MgTi5 (space group P-6m2), at 10 GPa by GGA-PBEsol (remark: without LO-TO splitting) => top zone-centre optical mode 318 1/cm